First-principles data

[r²SCAN+D3(BJ)+SOC] CaScZn4 (F-43m): density of states within about 0.4 eV of the Fermi level = 0.467 states/eV per atom
[HISS] orthorhombic HfZrW2Ag2 (Imma): density of states within about 0.4 eV of the Fermi level = 0.350 states/eV per atom
[HSE06+D3(BJ)] trigonal TaMoS3Se (P3m1), Bi dopant on a Se site (Bi_{Se}) (next to 3 Ta), 1 in 6: density of states within about 0.4 eV of the Fermi level = 0.267 states/eV per atom
[DFT-r2SCAN] Ba2ZrCrO6 (Fm-3m), Nb substituting for Cr, 1 in 4: density of states within about 0.4 eV of the Fermi level = 0.231 states/eV per atom, spin polarisation near the Fermi level = 99.95 %, net spin moment of the cell = 7 μB, largest spin moment on one atom = 2.114 μB
[OFR2] cubic iron monosilicide (FeSi) (Pm-3m), Cu dopant on a Si site (Cu_{Si}), 1 in 16: density of states within about 0.4 eV of the Fermi level = 0.278 states/eV per atom
[DFT-r2SCAN] tetragonal PtPdCuSn (I-4m2), Au dopant on a Pt site (Au_{Pt}), 1 in 8: density of states within about 0.4 eV of the Fermi level = 0.389 states/eV per atom
[r²SCAN+rVV10] orthorhombic Sc3CoAl5 (Amm2): density of states within about 0.4 eV of the Fermi level = 0.489 states/eV per atom
[optB88-vdW] Y2PdGa7 (P-4m2), neutral Ga-on-Y antisite, 30-atom cell: density of states within about 0.4 eV of the Fermi level = 0.317 states/eV per atom
[rev-vdW-DF2] tetragonal SrRh4P3 (P4/mmm), Se dopant on a P site (Se_{P}) (4-fold site), 1 in 12: density of states within about 0.4 eV of the Fermi level = 0.391 states/eV per atom
[DFT-HSE06] Zr5Ru6Al (Immm), neutral Zr vacancy (site 1 of 3), 24-atom cell: density of states within about 0.4 eV of the Fermi level = 0.384 states/eV per atom
[DFT (LDA)] tetragonal NiAgIn4 (P4/mmm), neutral missing Ag atom (V_{Ag}), 24-atom cell: density of states within about 0.4 eV of the Fermi level = 0.450 states/eV per atom
[DFT-r2SCAN] Al3N2As (P3m1), neutral Al interstitial, 48-atom cell: density of states within about 0.4 eV of the Fermi level = 0.118 states/eV per atom
[WC] anti-ReO3-type sodium nitride: density of states within about 0.4 eV of the Fermi level = 0.660 states/eV per atom
[LAK] tetragonal tetraberyllium boride (Be4B) (P4/nmm): density of states within about 0.4 eV of the Fermi level = 0.076 states/eV per atom
[r²SCAN+rVV10] tetragonal FeAl3Si2 (I4cm): density of states within about 0.4 eV of the Fermi level = 0.226 states/eV per atom
[SG4] hexagonal Sc3SnN2 (P63/mmc), P dopant on a N site (P_{N}), 1 in 12: density of states within about 0.4 eV of the Fermi level = 0.264 states/eV per atom
[AM05] rhombohedral Al3C (R-3m): density of states within about 0.4 eV of the Fermi level = 0.244 states/eV per atom
[optB88-vdW] monoclinic Y3SnTe2 (C2/c): density of states within about 0.4 eV of the Fermi level = 0.337 states/eV per atom
[DFT-r2SCAN] BaYIn2 (P4/mmm), La substituting for Ba, 1 in 8: density of states within about 0.4 eV of the Fermi level = 0.617 states/eV per atom
[HISS] NiTa2Se6, P dopant on a Se site (P_{Se}) (site 2 of 3) in a sheet, 1 in 18: density of states within about 0.4 eV of the Fermi level = 0.074 states/eV per atom
[DFT-r2SCAN] tetragonal Mg3Sc4Al (P4/mmm), neutral Al-on-Mg antisite (Al_{Mg}) (14-fold site), 32-atom cell: density of states within about 0.4 eV of the Fermi level = 0.791 states/eV per atom
[DFT-PBEsol] Hf5Co2Sb (Fmmm), Zr substituting for Hf (3-fold site), 1 in 20 (remark: doubtful: it relaxed to a cell whose proportions differ from the given one's by over 8%): density of states within about 0.4 eV of the Fermi level = 1.071 states/eV per atom
[DFT (LDA)] B2 CoFe (Pm-3m), neutral Fe-on-Co antisite, 32-atom cell: density of states within about 0.4 eV of the Fermi level = 0.956 states/eV per atom, spin polarisation near the Fermi level = -64.99 %, net spin moment of the cell = 71.85 μB, largest spin moment on one atom = 2.763 μB
[SCAN+rVV10] orthorhombic Mg14NiSn (Amm2): density of states within about 0.4 eV of the Fermi level = 0.381 states/eV per atom